DFT results

Compound, Symmetry, Functional, Remark, Formation energy [eV/atom]
BaPtBi, P63/mmc, GGA-PBEsol, -, -0.70
Ag3 W5, "Immm, No. 71", rev-vdW-DF2, doubtful: it includes the strain energy of another functional's geometry, 0.64
Mo1 Nb1 Se6 W1, "Cm, No. 8", r2SCAN+D3(BJ), -, -0.78
Ca4 Sr3, "I4/mmm, No. 139", HSE06 hybrid DFT, doubtful: it includes the strain energy of another functional's geometry, 0.03
In3Al2Sb5, R3m, HSE06 hybrid DFT, -, -0.23
Ca5 Mg1 S1 Te5, "Cm, No. 8", SG4, doubtful: it includes the strain energy of another functional's geometry, -1.50
Ag3 Au3 Ga2 In1 Y3, "Imm2, No. 44", SevenNet-l3i5 (machine-learned potential), -, -0.53
Mg2 Pb2 S5 Sn1, "R3m, No. 160", GGA-PBEsol, -, -0.86
Co2 Ga3 Mn1, "P4/mmm, No. 123", PET-OMat-S (machine-learned potential), -, -0.22
Ru3 Ti4, "R-3, No. 148", r2SCAN+SOC, doubtful: it includes the strain energy of another functional's geometry, -0.70
Pd4Au5, Immm, PET-OMat-S (machine-learned potential), -, -0.10
Al1 N6 Sc4 Y1, "C2/m, No. 12", PET-OMat-S+D3(BJ) (machine-learned potential), -, -1.86